Crystal	System	Functional	Lowest Wiberg bond order from Ce to the ligand's phenolic O	Highest Wiberg bond order from Ce to the ligand's phenolic O	WBI_min(Ce–OH2)	Highest Wiberg bond index (WBI) between Ce and a coordinated water molecule
Ce(C$_6$H$_4$O$_2$)(H$_2$O)$_7$⁺ (aq)	tricapped trigonal prismatic, doublet, ligand bound by 2 phenolic O; ligand, in any protonation state: catecholate	ωB97M-V/SMD//B3LYP-D4 with no outer waters	0.48	0.51	0.22	0.27